First-principles data

Sn2ZnCa (P4/mmm) / r2SCAN / minimum Ca–Sn interatomic distance: 3.21 angstrom / minimum Zn–Sn interatomic distance: 3.21 angstrom
Pd8Ge2P (C2/m) / r2SCAN / minimum Pd–P interatomic distance: 2.39 angstrom / minimum Pd–Ge interatomic distance: 2.40 angstrom
RhBaGe (P21/c) / r2SCAN / minimum Rh–Ge interatomic distance: 2.36 angstrom / minimum Ba–Rh interatomic distance: 3.13 angstrom
InTi6Sb (Pm-3) / r2SCAN / nearest-neighbour spacing d(Ti–Ti): 2.62 angstrom / minimum Ti–In interatomic distance: 2.94 angstrom / minimum Ti–Sb interatomic distance: 2.95 angstrom
C26H30O10 (P-1) / r²SCAN+rVV10 / minimum C–H interatomic distance: 1.08 angstrom / minimum C–O interatomic distance: 1.21 angstrom / nearest-neighbour spacing d(C–C): 1.38 angstrom
Sr2LuCrO6 (C2/m) / r²SCAN+U / minimum Cr–O interatomic distance: 1.81 angstrom / minimum Lu–O interatomic distance: 2.16 angstrom / minimum Sr–O interatomic distance: 2.56 angstrom
aluminum niobate (C2/m) / r2SCAN / minimum Nb–O interatomic distance: 1.78 angstrom / minimum Al–O interatomic distance: 1.82 angstrom
NbIrSr2O6 (Fm-3m) / r2SCAN / minimum Nb–O interatomic distance: 1.97 angstrom / minimum Ir–O interatomic distance: 2.02 angstrom / minimum Sr–O interatomic distance: 2.82 angstrom
ZnRb2Cs2P2 (R-3m) / r²SCAN+rVV10 / minimum Zn–P interatomic distance: 2.19 angstrom / minimum Rb–P interatomic distance: 3.54 angstrom / minimum Cs–P interatomic distance: 3.56 angstrom
PbTl2Rb2Br6 (C2/m) / r²SCAN+rVV10 / minimum Pb–Br interatomic distance: 3.04 angstrom / minimum Tl–Br interatomic distance: 3.26 angstrom / minimum Rb–Br interatomic distance: 3.38 angstrom
Cu4Pd3Sc2 (C2/m) / r2SCAN / nearest-neighbour spacing d(Cu–Cu): 2.64 angstrom / minimum Sc–Pd interatomic distance: 2.66 angstrom
Ag2Rb2SiS4 (C2/c) / r²SCAN+rVV10 / minimum Si–S interatomic distance: 2.14 angstrom / minimum Ag–S interatomic distance: 2.37 angstrom / minimum Rb–S interatomic distance: 3.32 angstrom
SrLaZnGa (F-43m) / r2SCAN / minimum La–Zn interatomic distance: 3.31 angstrom / minimum Sr–Ga interatomic distance: 3.31 angstrom / minimum Sr–Zn interatomic distance: 3.31 angstrom
C15H14N4O6 (P-1) / r²SCAN+rVV10 / minimum H–N interatomic distance: 1.02 angstrom / minimum C–H interatomic distance: 1.08 angstrom / minimum O–N interatomic distance: 1.23 angstrom / minimum C–N interatomic distance: 1.29 angstrom / minimum C–O interatomic distance: 1.35 angstrom / nearest-neighbour spacing d(C–C): 1.36 angstrom
Cs4HBr2F (P2/m) / r²SCAN+rVV10 / minimum Cs–F interatomic distance: 3.06 angstrom / minimum Cs–H interatomic distance: 3.15 angstrom / minimum Cs–Br interatomic distance: 3.50 angstrom
GaRhV (P63/mmc) / r2SCAN / minimum Rh–Ga interatomic distance: 2.51 angstrom / nearest-neighbour spacing d(V–V): 2.53 angstrom